Calculated properties

DFT (r2SCAN) predicts that Nb substituting for Mo in Ti4MoCu3 in P4/mmm (1 in 4) has a substitutional energy of 0.5 eV.

HSE03 gives Te substituting for Br (next to 3 Mn) in a sheet of PbMn2Br6 (1 in 18) a theoretical largest energy gap near the Fermi level of 2.397 eV, a cell spin magnetic moment of 29 μ_B and a maximum atom-resolved spin moment of 4.569 μ_B.

DFT-PBEsol gives Si substituting for Ge in CoNiGe4 in Fmmm (1 in 16) a substitutional energy of -0.3 eV.

PET-OMAD-S (machine-learned potential) gives Al2 Hf1 Zr3 in P-3m1 a polycrystalline transverse sound velocity of 2.713 km/s and a Debye temperature derived from elastic moduli of 332.7 K.

DFT (LDA) gives Fe3 Mn1 Ni5 Pd1 in Pmm2 (remark: doubtful: it includes the strain energy of another functional's geometry) a mixing energy relative to Fe4PdNi5 and Mn4PdNi5 in the Pmmm structure of -3.804 meV atom⁻¹.

DFT (r2SCAN) gives the neutral La self-interstitial in Ge3 Ir4 La2 Ti1 in P-4m2 (30 atoms per supercell) a largest atomic shift in the host crystal of 1.848 Å.

hybrid DFT (HSE06) predicts that a neutral vacancy on the Si sublattice (site 4 of 4) in C1 Ge1 Si2 in Pmc21 (32-atom supercell, elemental reference states) (remark: doubtful: it includes the strain energy of another functional's geometry) has a defect formation energy of 2.3 eV.

DFT-PBEsol gives F substituting for H in a sheet of LuHCl (1 in 8) (remark: doubtful) an electron work function of 3.4 eV.

optB88-vdW gives Ta-site Hf in C5 Ta2 Zr3 in C2/m (1 out of 6) (remark: doubtful: it includes the strain energy of another functional's geometry) a substitutional energy of -0.7 eV.

AM05 gives Ge-site Sb in Ge1 Mg1 O6 Sc2 in R3 (with 14.3% antimony) a cell spin magnetic moment of 1 μ_B and a maximum atom-resolved spin moment of 0.265 μ_B.

hybrid DFT (HSE06) predicts that a (11-20)-oriented C1 Nb1 Ru1 Zr1 surface in P-6m2 (t_film = 7.8 Å) (remark: doubtful: it includes the strain energy of another functional's geometry) has an E_surf of 2.2 J/m^2.

hybrid DFT (HSE06) predicts that a (001)-oriented film of Ir1 Sc1 Ti1 (slab thickness of about 8 Å, indexed in the ordered cell, Sc atoms nearest the surface replaced with La) has a theoretical energy gap of 0.0 eV.

hybrid DFT (HSE06) gives a (100)-oriented Pd1 Si2 Ti2 surface in P4/mbm (t_film = 6.2 Å) a theoretical energy gap of 0.0 eV.

BEEF-vdW gives a neutral Ce vacancy in CeAl2Ge2 in P-3m1 (30-atom cell) (remark: doubtful) a cell spin magnetic moment of 5.67 μ_B.

DFT-PBEsol predicts that Ir-site Sn in Cu1 Ir1 S2 in P21/m (1 out of 8) has a substitutional energy of 0.2 eV.

r2SCAN+D3(BJ) gives a two-dimensional crystal of Br2 F1 Y1 in Immm (3 monolayers) an electron affinity of 3.7 eV.